First-principles data

hexagonal tantalum disilicide (P6_222), vacancy-mediated migration of Re, on Ta's site, paired with a vacancy of Ta by r²SCAN → Bader charge of Re (at the transition state) -0.58 e, magnetic moment of Re (at the transition state) 0 μB, relaxation volume (at the transition state) -0.7 Å³, shortest Re-Si distance (at the transition state) 2.52 Å, shortest Re-Ta distance (at the transition state) 3.21 Å
hexagonal titanium diboride (P6/mmm), diffusion of interstitial Re by r²SCAN → Bader charge of Re (in the lowest state) -0.66 e, magnetic moment of Re (in the lowest state) 0 μB, relaxation volume (in the lowest state) 27.6 Å³, shortest Re-B distance (in the lowest state) 1.95 Å, shortest Re-Ti distance (in the lowest state) 2.51 Å